{"formula": "Zn2Al2S5", "sg": "C2", "case": "temperature: 300, grain: 20, mass of: Al, mass: 65.4", "xc": "Boltzmann equation in r2SCAN, with Al's mass set to 65.4", "share of the lattice thermal conductivity that is tunnelling between modes at 300 K by the Boltzmann equation in r2SCAN, with one element's mass changed [%]": 1.06, "share of the heat-carrying phonons' scattering that is by four-phonon collisions at 300 K by the Boltzmann equation in r2SCAN, with one element's mass changed [%]": 7.1, "free path beyond which half of the heat is carried at 300 K by the Boltzmann equation in r2SCAN, with one element's mass changed [nm]": 166.5, "lattice thermal conductivity along a at 300 K by the Boltzmann equation in r2SCAN, with one element's mass changed [W/(m K)]": 11.51, "lattice thermal conductivity along b at 300 K by the Boltzmann equation in r2SCAN, with one element's mass changed [W/(m K)]": 9.05, "lattice thermal conductivity along c at 300 K by the Boltzmann equation in r2SCAN, with one element's mass changed [W/(m K)]": 10.72}
{"formula": "magnesium aluminum oxide spinel", "sg": "Fd-3m", "case": "temperature: 300, mass of: Mg, mass: 112.4", "xc": "Boltzmann equation in r2SCAN, with Mg's mass set to 112.4", "share of the lattice thermal conductivity that is tunnelling between modes at 300 K by the Boltzmann equation in r2SCAN, with one element's mass changed [%]": 4.00, "share of the heat-carrying phonons' scattering that is by four-phonon collisions at 300 K by the Boltzmann equation in r2SCAN, with one element's mass changed [%]": 2.0, "free path beyond which half of the heat is carried at 300 K by the Boltzmann equation in r2SCAN, with one element's mass changed [nm]": 110.7, "lattice thermal conductivity along a at 300 K by the Boltzmann equation in r2SCAN, with one element's mass changed [W/(m K)]": 26.86, "lattice thermal conductivity along b at 300 K by the Boltzmann equation in r2SCAN, with one element's mass changed [W/(m K)]": 26.86, "lattice thermal conductivity along c at 300 K by the Boltzmann equation in r2SCAN, with one element's mass changed [W/(m K)]": 26.86}
{"formula": "zabuyelite (lithium carbonate)", "case": "temperature: 300, mass of: Li, mass: 23.0", "xc": "Boltzmann equation in r2SCAN, with Li's mass set to 23", "share of the lattice thermal conductivity that is tunnelling between modes at 300 K by the Boltzmann equation in r2SCAN, with one element's mass changed [%]": 9.26, "share of the heat-carrying phonons' scattering that is by four-phonon collisions at 300 K by the Boltzmann equation in r2SCAN, with one element's mass changed [%]": 30.2, "free path beyond which half of the heat is carried at 300 K by the Boltzmann equation in r2SCAN, with one element's mass changed [nm]": 22.5, "lattice thermal conductivity along a at 300 K by the Boltzmann equation in r2SCAN, with one element's mass changed [W/(m K)]": 6.75, "lattice thermal conductivity along b at 300 K by the Boltzmann equation in r2SCAN, with one element's mass changed [W/(m K)]": 5.44, "lattice thermal conductivity along c at 300 K by the Boltzmann equation in r2SCAN, with one element's mass changed [W/(m K)]": 3.57}
{"formula": "TiSn2O4", "sg": "P42/mbc", "case": "temperature: 300, mass of: Sn, mass: 5.2", "xc": "Boltzmann equation in r2SCAN, with Sn's mass set to 5.2", "share of the lattice thermal conductivity that is tunnelling between modes at 300 K by the Boltzmann equation in r2SCAN, with one element's mass changed [%]": 13.38, "share of the heat-carrying phonons' scattering that is by four-phonon collisions at 300 K by the Boltzmann equation in r2SCAN, with one element's mass changed [%]": 18.5, "free path beyond which half of the heat is carried at 300 K by the Boltzmann equation in r2SCAN, with one element's mass changed [nm]": 28.0, "lattice thermal conductivity along a at 300 K by the Boltzmann equation in r2SCAN, with one element's mass changed [W/(m K)]": 3.65, "lattice thermal conductivity along b at 300 K by the Boltzmann equation in r2SCAN, with one element's mass changed [W/(m K)]": 3.65, "lattice thermal conductivity along c at 300 K by the Boltzmann equation in r2SCAN, with one element's mass changed [W/(m K)]": 8.72}